PBEsol run on hydroxylated α-cristobalite SiO2(101) (single silanols, 4.9 OH/nm²), band of the bend of OH bonded to Hf (mixed with the torsion of OH bonded to Si; one mode per cell) at the reacting site after the step O-HfCl2(OH)* + H2O → O-HfCl(OH)2* + HCl (earlier: HfCl4 binds at O-H and loses Cl as HCl, then H2O replaces the grafted group's Cl with OH, releasing HCl), 1.6 nm² surface cell (remark: not checked against measurements; the product may have lower forms; less sure, as it couples to atoms that were held; rough, from few k-points) finished: infrared intensity (per cell, summed over both in-plane directions) = 220 km/mol